DFT results

r²SCAN run on Ca-Cu-Zn-Al compound Ca2CuZn3Al4 (P-4m2) finished: resistivity times mean free path along worst axis = 14.1 ×10⁻¹⁶ Ω m²
r²SCAN run on ZnGaAl14 (Amm2) finished: resistivity times mean free path along worst axis = 7.44 ×10⁻¹⁶ Ω m²
r²SCAN run on hafnium nickel silicide HfNi4Si2 (P42/mnm) finished: resistivity times mean free path along worst axis = 16.5 ×10⁻¹⁶ Ω m²
r2SCAN+U run on orthorhombic perovskite DyNiO3 finished: resistivity times mean free path along worst axis = 54.0 ×10⁻¹⁶ Ω m², spin polarisation of current = 100 %
r²SCAN run on Zr2Mo (Cmcm) finished: resistivity times mean free path along worst axis = 15.7 ×10⁻¹⁶ Ω m²
r²SCAN run on Ca-Mg-In compound CaMgIn2 (Pnma) finished: resistivity times mean free path along worst axis = 37.0 ×10⁻¹⁶ Ω m²
r²SCAN run on Zr-Fe-Co compound Zr2Fe2Co15 (R-3m) finished: resistivity times mean free path along worst axis = 16.9 ×10⁻¹⁶ Ω m², spin polarisation of current = 76 %
r²SCAN run on Ir-In-Sn compound IrInSn3 (Pmma) finished: resistivity times mean free path along worst axis = 20.8 ×10⁻¹⁶ Ω m²
r²SCAN run on Sc-Ni-Cu compound Sc5Ni2Cu (I4/mcm) finished: resistivity times mean free path along worst axis = 28.1 ×10⁻¹⁶ Ω m², spin polarisation of current = -2 %
r²SCAN run on Ca-In-Sn compound Ca3In2Sn4 (C2/m) finished: resistivity times mean free path along worst axis = 188 ×10⁻¹⁶ Ω m²
r²SCAN run on barium gallium tin oxide Ba3GaSn2O9 (P-3m1) finished: resistivity times mean free path along worst axis = 66.4 ×10⁻¹⁶ Ω m², spin polarisation of current = -100 %
r²SCAN run on La-Au-In compound La3Au4In7 (C2/m) finished: resistivity times mean free path along worst axis = 44.5 ×10⁻¹⁶ Ω m²
r²SCAN run on Zn5GaAl2 (Pbam) finished: resistivity times mean free path along worst axis = 7.58 ×10⁻¹⁶ Ω m²
r²SCAN run on calcium yttrium gallium germanide CaYGaGe (Amm2) finished: resistivity times mean free path along worst axis = 35.6 ×10⁻¹⁶ Ω m², spin polarisation of current = 11 %
r²SCAN run on NiSc6S4 (Cmcm) finished: resistivity times mean free path along worst axis = 38.3 ×10⁻¹⁶ Ω m²
r2SCAN+rVV10 run on K2Th2PuTe6 (C2/m) finished: resistivity times mean free path along worst axis = 337 ×10⁻¹⁶ Ω m², spin polarisation of current = 96 %